Computed values

formula, symmetry, functional, magnetization M [μ_B/atom]
Na3MoO5H, "Pnma, no. 62", HSE06, 0.00
Ti25W5N29, P4/m, r²SCAN, 0.00